First-principles data

Compound & Symmetry & Case & Method & Remark & Result \\
\hline
Ni1 Si2 & Fm-3m, no. 225 & Pt dissolved, chemical-potential range limited by precipitation of the pure elements or by vacancies forming spontaneously, without other compounds as competing phases & PBEsol on r²SCAN geometries & the same calculation in r2SCAN missed its lab check; may not be converged with the cell's size; this route is in doubt & equilibrium activation energy for diffusion by the Si vacancy mechanism, relative to its most stable site (Ni-rich limit) 2.14 eV; equilibrium activation energy for diffusion by the Si vacancy mechanism, relative to its most stable site (Si-rich limit) 3.08 eV \\
TiSi & Pnma & dissolved Mg, rich limits set by the pure elements or spontaneous vacancies, ignoring other compounds & optB86b-vdW on r²SCAN geometries & the same calculation in r2SCAN missed its lab check; this route is in doubt & equilibrium activation energy for diffusion by the Si vacancy mechanism, relative to its most stable site (Ti-rich limit) 3.99 eV; equilibrium activation energy for diffusion by the Si vacancy mechanism, relative to its most stable site (Si-rich limit) 7.38 eV \\
Nb1 Si2 & P6$_{2}$22, no. 180 & Ca dissolved, chemical-potential range limited by precipitation of the pure elements or by vacancies forming spontaneously, without other compounds as competing phases & r2SCAN meta-GGA & this method missed its lab check & equilibrium activation energy for diffusion by the Si vacancy mechanism, relative to its most stable site (Nb-rich limit) 2.03 eV; equilibrium activation energy for diffusion by the Si vacancy mechanism, relative to its most stable site (Si-rich limit) 4.49 eV \\
Ir1 Si1 & Pnma, no. 62 & Mg dissolved, chemical-potential range limited by precipitation of the pure elements or by vacancies forming spontaneously, without other compounds as competing phases & PBEsol on r²SCAN geometries & the same calculation in r2SCAN missed its lab check; this route is in doubt & equilibrium activation energy for diffusion by the Si vacancy mechanism, relative to its most stable site (Ir-rich limit) 3.21 eV; equilibrium activation energy for diffusion by the Si vacancy mechanism, relative to its most stable site (Si-rich limit) 6.98 eV \\
Co1 Si2 & Fm-3m, no. 225 & Sb dissolved, chemical-potential range limited by precipitation of the pure elements or by vacancies forming spontaneously, without other compounds as competing phases & PBEsol on r²SCAN geometries & the same calculation in r2SCAN missed its lab check; this route is in doubt & equilibrium activation energy for diffusion by the Si vacancy mechanism, relative to its most stable site (Co-rich limit) 3.02 eV; equilibrium activation energy for diffusion by the Si vacancy mechanism, relative to its most stable site (Si-rich limit) 3.89 eV \\
Si2 Ti1 & Cmcm, no. 63 & Be dissolved, chemical-potential range limited by precipitation of the pure elements or by vacancies forming spontaneously, without other compounds as competing phases & RPBE on r²SCAN geometries & the same calculation in r2SCAN missed its lab check & equilibrium activation energy for diffusion by the Si vacancy mechanism, relative to its most stable site (Ti-rich limit) 1.25 eV; equilibrium activation energy for diffusion by the Si vacancy mechanism, relative to its most stable site (Si-rich limit) 1.94 eV \\
Ru1 Si1 & Pm-3m, no. 221 & Y dissolved, chemical-potential range limited by precipitation of the pure elements or by vacancies forming spontaneously, without other compounds as competing phases & PBEsol on r²SCAN geometries & the same calculation in r2SCAN missed its lab check & equilibrium activation energy for diffusion by the Si vacancy mechanism, relative to its most stable site (Ru-rich limit) 2.56 eV; equilibrium activation energy for diffusion by the Si vacancy mechanism, relative to its most stable site (Si-rich limit) 3.48 eV \\
Ni1 Si1 & Pnma, no. 62 & K dissolved, chemical-potential range limited by precipitation of the pure elements or by vacancies forming spontaneously, without other compounds as competing phases & RPBE on r²SCAN geometries & the same calculation in r2SCAN missed its lab check; this route is in doubt & equilibrium activation energy for diffusion by the Si vacancy mechanism, relative to its most stable site (Ni-rich limit) 0.73 eV; equilibrium activation energy for diffusion by the Si vacancy mechanism, relative to its most stable site (Si-rich limit) 1.66 eV \\
Mo1 Si2 & I4/mmm, no. 139 & Ca dissolved, chemical-potential range limited by precipitation of the pure elements or by vacancies forming spontaneously, without other compounds as competing phases & RPBE on r²SCAN geometries & the same calculation in r2SCAN missed its lab check; may not be converged with the cell's size; this route is in doubt & equilibrium activation energy for diffusion by the Si vacancy mechanism, relative to its most stable site (Mo-rich limit) 1.79 eV; equilibrium activation energy for diffusion by the Si vacancy mechanism, relative to its most stable site (Si-rich limit) 2.98 eV \\
Si2 Ta1 & P6$_{2}$22, no. 180 & Rh dissolved, chemical-potential range limited by precipitation of the pure elements or by vacancies forming spontaneously, without other compounds as competing phases & r2SCAN meta-GGA & this method missed its lab check & equilibrium activation energy for diffusion by the Si vacancy mechanism, relative to its most stable site (Ta-rich limit) 1.99 eV; equilibrium activation energy for diffusion by the Si vacancy mechanism, relative to its most stable site (Si-rich limit) 3.67 eV \\